formula, space group, system, functional, remark, E_f [eV]
AlIn3As4, Amm2, "neutral In vacancy defect (v_In) (site 2 of 2), 32-atom host supercell, chemical potentials taken from the elemental phases", DFT (PBEsol), -, 3.08
V2OF4, P-1, "neutral O vacancy defect (Va_O), 28-atom host supercell, chemical potentials taken from the elemental phases", HSE06 hybrid DFT, -, 3.99
Mo2NbTi, Fm-3m, "neutral Mo vacancy defect (v_Mo), 32-atom host supercell, chemical potentials taken from the elemental phases", PET-OMAD-S (machine-learned potential), -, 2.20
MgCd3Sn2O8, Pm, "neutral O interstitial, 56-atom cell, from the pure elements", HSE06 hybrid DFT, -, 1.62
CdZn2STe2, P3m1, "neutral Te-on-S antisite, 24-atom cell, from the pure elements", r2SCAN meta-GGA, -, 0.77
Al5PdY3, P31m, "neutral Pd on the Y site (Pd_Y), 27-atom host supercell, chemical potentials taken from the elemental phases", PET-OMat-S (machine-learned potential), -, 1.22
ZrHfS2Te2, -, "neutral Te vacancy defect (v_Te) (next to 2 Hf and 1 Zr) in a sheet, 36-atom host supercell, chemical potentials taken from the elemental phases", HSE06 hybrid DFT, doubtful: it includes the strain energy of another functional's geometry, 2.67
Cs2SbOF5, I4mm, "neutral F vacancy defect (v_F) (3-fold site), 36-atom host supercell, chemical potentials taken from the elemental phases", r2SCAN+D4, -, 4.57
GaRu4Sc5, P4/mmm, "neutral Ru vacancy defect (v_Ru) (site 2 of 2), 40-atom host supercell, chemical potentials taken from the elemental phases", PET-OMAD-S (machine-learned potential), -, 1.23
YTi3Pd12, P4/mmm, "neutral B interstitial, 32-atom cell, from the pure elements", PET-OMat-S (machine-learned potential), -, 0.35
Cu3Na2RbP2, R-3m, "neutral native P interstitial (P_i), 32-atom host supercell, chemical potentials taken from the elemental phases", r2SCAN meta-GGA, -, 1.77
PdHfSi, P21/m, "neutral Pd vacancy defect (v_Pd) (next to 5 Hf, 3 Pd and 4 Si), 36-atom host supercell, chemical potentials taken from the elemental phases", r2SCAN meta-GGA, -, 2.57